r2SCAN molecular dynamics run on molybdenum sulfide (MoS2), Mo recoil, 2H polytype, bonded to 6 S, 150-atom cell at 0 K, at r2SCAN+rVV10's lattice, kicked along [-1 0.52 0.48 0.11], 36° from pointing at a bonded neighbour, on a line that passes 0.9 Å from the Mo atom 3.0 Å ahead, one trajectory after a recoil of 32.6 eV finished: number of surviving Mo vacancies = 1, number of surviving S vacancies = 0.00, final N_int + N_off-site + N_antisite = 1, N_repl (same-species replacements) = 0.00, final displacement of the primary knock-on atom = 3.1 Å